Computed values

PBEsol ΔSCF on HSE06 geometries gives an Al atom (bonded to 5 O at 1.81 to 2.05 Å; 1.8 Å from the defect's centre; 1.7 Å into the amorphous Al2O3 from the interface) at an O vacancy (charge +1; spin moment 1 μB; 0.1 Å into the amorphous Al2O3 from the interface) in a stack of amorphous ZrO2 on amorphous Al2O3 (remark: atoms' shifts narrowly missed their lab check; one small model of the interface; atoms move off their sites; the defect has rebonded away from its first site; the frozen core made Al's shifts 12% off in test molecules) an initial-state Al 2p binding energy shift relative to the same atom in the defect-free structure of 0.41 eV and a final-state term of ΔE_B(Al 2p) relative to the same atom in the defect-free model of -0.03 eV.